## Mg2Ga9Al (space group P4/mmm), neutral Ga vacancy (site 1 of 4), 24-atom cell, from the pure elements
SCAN+rVV10 results
remark: doubtful: it includes the strain energy of another functional's geometry
formation energy: 0.25 eV

## W2Mo3S5Se5 (space group Cm), neutral Se vacancy (site 5 of 5), 30-atom cell, from the pure elements
rVV10 results
formation energy: 2.49 eV

## trigonal InAl2PSb2 (space group P3m1, No. 156), Al_{P} (q = 0) defect, 54-atom supercell, elemental reference states
r2SCAN+SOC results
remark: doubtful: it includes the strain energy of another functional's geometry
formation energy: 2.15 eV

## Co3GaAl3 (space group R-3m), neutral Ga-on-Co antisite, 28-atom cell, from the pure elements
r²SCAN results
remark: doubtful
formation energy: 1.86 eV

## tetragonal TaRuCo2 (space group I4/mmm, No. 139), v_{Ru} (q = 0) defect, 32-atom supercell, elemental reference states
r²SCAN results
formation energy: 2.26 eV

## monoclinic TiAl6 (space group C2/m, No. 12), v_{Al} (q = 0) defect (next to 10 Al and 2 Ti), 56-atom cell, Ti-rich growth conditions
vdW-DF-C09 results
remark: doubtful: it includes the strain energy of another functional's geometry
formation energy: 1.28 eV

## HfSnPtSe6, neutral Se-on-Pt antisite in a sheet, 36-atom cell, from the pure elements
r2SCAN+D3(BJ)-ATM results
formation energy: 1.84 eV

## Nb2MoAlC2 (space group P3m1), neutral C vacancy (site 4 of 4), 48-atom cell, from the pure elements
r2SCAN+SOC results
remark: doubtful: it includes the strain energy of another functional's geometry
formation energy: 0.00 eV

## trigonal TaPt2S2Se4 (space group P3m1, No. 156), v_{Se} (q = 0) defect (site 1 of 4), 36-atom supercell, elemental reference states
HSE06+D3(BJ) results
remark: doubtful: it includes the strain energy of another functional's geometry
formation energy: 2.39 eV

## trigonal TiMoCN (space group P3, No. 143), v_{N} (q = 0) defect, 36-atom supercell, elemental reference states
r²SCAN results
formation energy: 2.12 eV

## tetragonal MgY2Sc (space group P4mm, No. 99), v_{Y} (q = 0) defect (next to 4 Sc and 8 Y), 32-atom supercell, elemental reference states
PET-OMAD-S (machine-learned potential) results
formation energy: 1.88 eV

## tetragonal Ca2RhPt3Si4 (space group P-4m2, No. 115), v_{Si} (q = 0) defect (site 1 of 3), 40-atom supercell, elemental reference states
GGA-PBEsol results
formation energy: 1.51 eV

## trigonal Bi4Sb2SeTe8 (space group P3m1, No. 156), v_{Te} (q = 0) defect (site 2 of 8), 45-atom supercell, elemental reference states
MACE-MPA-0 (machine-learned potential) results
remark: doubtful: it includes the strain energy of another functional's geometry
formation energy: 1.69 eV

## rhombohedral MgZn6S7 (space group R3m, No. 160), v_{Zn} (q = 0) defect (site 3 of 6), 42-atom supercell, elemental reference states
GGA-PBEsol results
remark: doubtful
formation energy: 4.19 eV

## tetragonal Sc2Ti2Sn2O (space group I4/mmm, No. 139), N_{i} (q = 0) defect, 35-atom supercell, elemental reference states
HSE results
remark: doubtful: it includes the strain energy of another functional's geometry
formation energy: -1.42 eV

## Hf2TaC2N (space group P3m1), neutral Hf vacancy (next to 3 C and 3 N), 54-atom cell, from the pure elements
PET-OMAD-S (machine-learned potential) results
formation energy: 5.22 eV

## monoclinic Hf3ZrS7Se (space group Pm, No. 6), v_{S} (q = 0) defect (site 1 of 7), 24-atom supercell, elemental reference states
r2SCAN+rVV10 results
remark: doubtful
formation energy: 4.63 eV

## monoclinic Ta2W2SSe7 (space group Pm, No. 6), v_{Se} (q = 0) defect (site 7 of 7), 24-atom supercell, elemental reference states
BEEF-vdW results
remark: doubtful: it includes the strain energy of another functional's geometry
formation energy: 3.01 eV

## rhombohedral In3Ga2Al2P7 (space group R3m, No. 160), v_{Ga} (q = 0) defect (site 1 of 2), 42-atom supercell, elemental reference states
r2SCAN+D3(BJ)-ATM results
remark: doubtful: it includes the strain energy of another functional's geometry
formation energy: 3.86 eV

## monoclinic Y3Cu7Zn2 (space group C2/m, No. 12), v_{Cu} (q = 0) defect (6-fold site), 36-atom supercell, elemental reference states
HSE results
remark: doubtful: it includes the strain energy of another functional's geometry
formation energy: 1.52 eV

## tetragonal SrAu2Ga2 (space group P4/nmm, No. 129), v_{Au} (q = 0) defect (4-fold site), 30-atom supercell, elemental reference states
r2SCAN+SOC results
remark: doubtful: it includes the strain energy of another functional's geometry
formation energy: 1.12 eV

## orthorhombic Mg3ZrAu2 (space group Pmc21, No. 26), Au_{Mg} (q = 0) defect (next to 5 Au, 4 Mg and 4 Zr), 24-atom supercell, elemental reference states
HSE results
remark: doubtful: it includes the strain energy of another functional's geometry
formation energy: -0.28 eV

## rhombohedral GeSi13 (space group R3, No. 146), H_{i} (q = 0) defect, 28-atom cell, Si-rich growth conditions
GGA-PBEsol results
formation energy: 1.35 eV

## Cs2ScAgF6 (space group Fm-3m), neutral Ag-on-Sc antisite, 40-atom cell, from the pure elements
GGA-PBEsol results
formation energy: 10.76 eV

## tetragonal CoCu7 (space group I4/mmm, No. 139), v_{Cu} (q = 0) defect (site 3 of 3), 32-atom cell, Cu-rich growth conditions
GGA-PBEsol results
formation energy: 1.46 eV

## trigonal Y3PdAuAgIn3 (space group P3, No. 143), N_{i} (q = 0) defect, 27-atom supercell, elemental reference states
rev-vdW-DF2 results
remark: doubtful: it includes the strain energy of another functional's geometry
formation energy: -0.27 eV

## BaCuAsS4 (space group I-4), neutral S interstitial, 28-atom cell, from the pure elements
r2SCAN+D3(BJ)-ATM results
formation energy: -0.27 eV

## BaScP2O8 (space group P-3m1), neutral O vacancy (3-fold site), 36-atom cell, from the pure elements
HSE results
remark: doubtful: it includes the strain energy of another functional's geometry
formation energy: -1.09 eV

## trigonal CsRbCd2P2 (space group P-3m1, No. 164), Cd_{P} (q = 0) defect, 24-atom supercell, elemental reference states
r2SCAN+D4 results
remark: doubtful
formation energy: 2.32 eV

## tetragonal Fe6AlSn (space group P4/mmm, No. 123), v_{Sn} (q = 0) defect, 32-atom supercell, elemental reference states
PET-OMat-S (machine-learned potential) results
formation energy: 1.52 eV

## cubic neptunium monosulfide (space group Pm-3m, No. 221), v_{Np} (q = 0) defect, 32-atom cell, Np-rich growth conditions
LDA results
remark: doubtful: it includes the strain energy of another functional's geometry
formation energy: -0.93 eV

## tetragonal TiCrCo2 (space group P4/mmm, No. 123), Cr_{Ti} (q = 0) defect, 32-atom supercell, elemental reference states
GGA-PBEsol results
formation energy: 1.66 eV